compound, case, theory, remark, result
interstitial H near Si3N4 on polar Al0.25Ga0.75N faces, "5.0 Å into the amorphous Si3N4 from interface 1, the metal face, (0001), of Al0.25Ga0.75N against Si3N4, bonded to 1 N at charge +1, bonded to 1 Si at charge -1", r²SCAN, one site in one model; a metastable level in HSE06; the same calculation in HSE06 missed its lab check, 0/-1 trap level above the Al0.25Ga0.75N valence band edge 1.10 eV
N3≡Ga• dangling bond near the Al2O3/Al0.25Ga0.75N(0001) interface, "0.8 Å inside Al0.25Ga0.75N from interface 1, Al2O3/Al0.25Ga0.75N on the (0001) Ga face", TASK, one site in one model; the same calculation in HSE06 failed its lab check on Si and SiC, +1/0 trap level above the Al0.25Ga0.75N valence band edge 2.52 eV; 0/-1 trap level above the Al0.25Ga0.75N valence band edge 3.13 eV
an N dangling bond (backed by two Al and one Ga) near the interface of SiO2 on the polar faces of Al0.25Ga0.75N, "1.0 Å into the Al0.25Ga0.75N from interface 2, the N face, (000-1), of Al0.25Ga0.75N against SiO2", TASK, one site in one model; the same calculation in HSE06 failed its lab check on Si and SiC, 0/-1 trap level above the Al0.25Ga0.75N valence band edge 1.32 eV